Computed values

[GGA-PBEsol] Ti₂CN (Pmmn, no. 59), (001)-oriented surface, film 6.0 angstroms in thickness: work function = 4.05 eV
[PBE+SOC] WZ aluminum arsenide: calculated band gap = 1.64 eV [lab value: AlAs (F-43m): band gap = 2.16 eV (298 K)]
[GGA-PBEsol] WGeSi (Cmcm, no. 63), (100)-oriented surface, film 9.3 angstroms in thickness: density of states within about 0.2 eV of the Fermi level = 0.526 states/eV per atom
[r²SCAN] rhodium: density of states within about 0.2 eV of the Fermi level = 1.271 states/eV per atom, mean Fermi velocity = 6.290 10⁵ m/s
[GGA-PBE] Sc₂V (P6̄m2, no. 187) (remark: doubtful: it includes the strain energy of another functional's geometry): energy of formation = 0.24 eV per atom
[GGA-PBEsol] macedonite (lead titanate): lattice constant a = 3.875 Å, lattice constant c = 4.190 Å [lab value: a = 3.904, c = 4.151 Å (tetragonal)]
[PET-MAD-S 1.6 (machine-learned potential)] Sn₂Ge₂Te₃Se (Pm, no. 6) (remark: doubtful: it includes the strain energy of another functional's geometry): energy of mixing from SnGeSe2 and SnGeTe2 in the Pmn21 structure = 16.90 meV/atom
[GGA-PBEsol] Pb₂SeTe (P1̄, no. 2): lattice constant a = 4.434 Å, lattice constant b = 7.661 Å, lattice constant c = 7.690 Å